Calculated properties

In4GaAl3N8 (Cm), neutral N vacancy (site 6 of 8), 32-atom cell, from the pure elements
functional: SCAN+rVV10
remark: doubtful: it includes the strain energy of another functional's geometry
formation enthalpy: 2.04 eV

CrMo3C2N2 (P3m1), neutral N-on-C antisite (next to 6 Mo), 32-atom cell, from the pure elements
functional: hybrid DFT (HSE06)
remark: doubtful: it includes the strain energy of another functional's geometry
formation enthalpy: -0.60 eV

lanthanum zirconium niobium oxide LaZr2NbO8 (#82), neutral lithium interstitial (Li_i), 24-atom supercell, elemental reference states
functional: DFT (PBEsol)
formation enthalpy: 0.33 eV

Ba-Ag-Sn compound Ba5Ag2Sn (#69), neutral silver self-interstitial (Ag_i), 32-atom supercell, elemental reference states
functional: MACE-MPA-0 (machine-learned potential)
formation enthalpy: 0.35 eV

magnesium indium selenide MgIn2Se4 (#227), neutral magnesium self-interstitial (Mg_i), 28-atom supercell, elemental reference states
functional: PET-MAD-S 1.6+D3(BJ) (machine-learned potential)
formation enthalpy: -0.07 eV

Sr4Sn2Bi5 (P-1), neutral Sn vacancy, 33-atom cell, from the pure elements
functional: r2SCAN+SOC
remark: doubtful: it includes the strain energy of another functional's geometry
formation enthalpy: 0.48 eV

hafnium zirconium platinum selenide HfZrPtSe6 (#156), neutral platinum-on-hafnium antisite defect (PtHf), 36-atom supercell, elemental reference states
functional: PET-OMAD-S (machine-learned potential)
remark: doubtful: it includes the strain energy of another functional's geometry
formation enthalpy: 3.70 eV

Rb2HfClBr5 (I4mm), neutral Br-on-Cl antisite, 36-atom cell, from the pure elements
functional: hybrid DFT (HSE06)
remark: doubtful: it includes the strain energy of another functional's geometry
formation enthalpy: 0.45 eV